Simulation summary

According to r²SCAN, a Mg-for-Al substitution in purple plague (AuAl2) (6.25% Mg doping) has an a-axis length of 6.029 Å, an average bond length at the dopant site (4 nearest neighbors) of 2.660 Å and a relative change in volume per atom of 0.905 %.
According to WC, Mg5Pd6Sn (space group P2/m, No. 10) has a density of states within about 0.4 eV of the Fermi energy of 0.379 states/eV per atom.